Calculated properties

ordered Mg<sub>0.5</sub>Zn<sub>0.5</sub>Se (010) (Pmc2<sub>1</sub>) (7.1 Å thick film) was studied in PBEsol+D3, where its valence band maximum below the vacuum level equals 5.96 eV.
Within r²SCAN+D3(BJ)-ATM, a 2D sheet of ordered ZrS<sub>1.5</sub>Se<sub>0.5</sub> is found to have a valence band maximum below the vacuum level of 6.48 eV.
Within HISS, the (101) face of powellite (calcium molybdate) (14.2 Å thick film) is found to have a valence band maximum below the vacuum level of 7.95 eV.
The (0001) surface of hexagonal LaH3O3 (P63/m) (7.6 Å film) was studied in BLYP, where its valence band maximum below the vacuum level equals 5.38 eV.
A neutral Te vacancy (site 2 of 3) in a sheet of Sb6STe8 (30-atom cell) was studied in DFT-HSE06 (remark: doubtful), where its valence band maximum below the vacuum level equals 5.40 eV.
Within DFT-r2SCAN, VSi<sub>2</sub>O<sub>6</sub> (001) (C2/c) (5.0 Å thick film) is found to have a valence band maximum below the vacuum level of 5.98 eV.
Within DFT-PBEsol, ordered Cs<sub>0.2</sub>K<sub>0.8</sub>H (110) (C2/m) (11.5 Å thick film) is found to have a valence band maximum below the vacuum level of 3.27 eV.
Within DFT (LDA), Pb<sub>3</sub>SnS<sub>4</sub> (010) (P2<sub>1</sub>/m) (4.1 Å thick film) is found to have a valence band maximum below the vacuum level of 5.00 eV.
Within DFT-r2SCAN, the (001) surface of SiSn (Fmmm) (11.0 Å film, hydrogen-capped) is found to have a valence band maximum below the vacuum level of 4.21 eV.
Within DFT (LDA), Rb<sub>2</sub>LiRhH<sub>6</sub> (11-20) (P-3m1) (11.8 Å thick film) is found to have a valence band maximum below the vacuum level of 4.44 eV.
Within optPBE-vdW, the (11-20) surface of CsCaSbCl6 (P312) (3.5 Å film) is found to have a valence band maximum below the vacuum level of 6.79 eV.
Within DFT-HSE06, ScBi<sub>2</sub>S<sub>4</sub>Cl (010) (C2/m) (9.8 Å thick film) is found to have a valence band maximum below the vacuum level of 6.30 eV.
Within DFT-HSE06, the In2CrTeO8(010) surface (Cmmm, No. 65) (thickness t = 3.4 Å) (remark: doubtful: this k-mesh is coarse for a metal) is found to have a valence band maximum below the vacuum level of 7.32 eV.
The (010) surface of Li5ReN4 (Pmmn) (6.7 Å film) was studied in DFT-HSE06, where its valence band maximum below the vacuum level equals 4.60 eV.
Within DFT-PBEsol, In<sub>4</sub>AlP<sub>4</sub>Sb (11-20) (Cm) (8.4 Å thick film) is found to have a valence band maximum below the vacuum level of 5.08 eV.
Within r²SCAN+rVV10, a 2D sheet of SiBiTe<sub>3</sub> is found to have a valence band maximum below the vacuum level of 5.56 eV.
Within DFT-PBEsol, Rb<sub>2</sub>AuCuTe<sub>2</sub> (010) (C2/m) (8.1 Å thick film) is found to have a valence band maximum below the vacuum level of 3.12 eV.
A 2D sheet of Hf<sub>3</sub>TiS<sub>3</sub>Se<sub>5</sub> (Pm) (1 ML) was studied in r²SCAN+rVV10, where its valence band maximum below the vacuum level equals 5.93 eV.
MgZn<sub>2</sub>P<sub>2</sub> (11-20) (P-3m1) (9.8 Å thick film) was studied in TASK, where its valence band maximum below the vacuum level equals 4.66 eV.
The (11-20) face of lithium indium selenide (LiInSe<sub>2</sub>) (R-3m) (11.7 Å thick film) was studied in rev-vdW-DF2, where its valence band maximum below the vacuum level equals 5.55 eV.
Within HISS, the (001) face of germania (GeO<sub>2</sub>) (C2/m) (10.5 Å thick film) is found to have a valence band maximum below the vacuum level of 10.46 eV.
A neutral platinum monovacancy (V<sub>Pt</sub>) in a sheet of MnPt<sub>2</sub>Se<sub>6</sub> (27 atoms per supercell) was studied in DFT-HSE06 (remark: doubtful), where its valence band maximum below the vacuum level equals 5.55 eV.
Within rVV10, a 2D sheet of SnGeS<sub>2</sub>Se<sub>2</sub> (P2<sub>1</sub>/m) (2 layers thick) is found to have a valence band maximum below the vacuum level of 6.00 eV.
AlSiP<sub>3</sub> (100) (Pnma) (5.9 Å thick film) was studied in DFT-PBEsol (remark: doubtful: the cells may differ in a second way, such as a distortion that only some of them made, so their differences needn't come from the stated change), where its valence band maximum below the vacuum level equals 5.20 eV.